Formula, Space group, Case, Theory, Remark, Result
TaWNb2P4, Amm2, -, AM05, -, V/N 15.1 Å^3/atom
tetragonal SnSi2Ge3, "I-4m2, tetragonal", -1.5% isotropic strain within the (001) plane, PBE, doubtful, strain-induced change in total energy 4.234 meV atom⁻¹
α-Si3N4, -, "-1.5% [0001] uniaxial strain, lateral dimensions fixed", GFN1-xTB (tight binding), -, "strain-induced change in total energy 2.701 meV atom⁻¹; uniaxial stress (+ tensile, − compressive) -5.176 GPa"
tetragonal HfTiO4, "P-4m2, tetragonal", -, GW (G0W0@PBE), -, calculated min. direct gap 4.007 eV